DFT results

polar orthorhombic (Pca21) HfO2 with La on 12.5% of the cation sites and compensating vacancies on 3.12% of the O sites, with the dopants clustered on neighbouring sites, stress-free, Hf28La4O62 cell; HSE06 (remark: the polar phase is strongly distorted); ⟨ε^S⟩, static relative permittivity: 26.7; long-axis (a) static dielectric constant, strain-clamped: 21.4; static relative permittivity εr along the b axis at constant strain: 29.0; static dielectric tensor component ε33 at fixed strain, with 3 along the polar axis c: 29.7
unsupported 6-cation-layer Hf₀.₅Zr₀.₅O₂ (001) slab cleaved from the tetragonal P42/nmc phase, indices in the a, b, c = 3.6, 3.6, 5.2 Å setting, Hf/Zr alternating plane by plane, after adsorption of 2 H₂O per side per 26 Å² cell; r²SCAN+rVV10 (remark: not checked against measurements; it may have no barrier to the lower form; sensitive to the arrangement of H; only metastable); size of the vacuum-level shift from one face to the other: 0.00 eV; Δ(E_vac − E_VBM) relative to the bare film (bulk VBM, mean of the two faces): -1.62 eV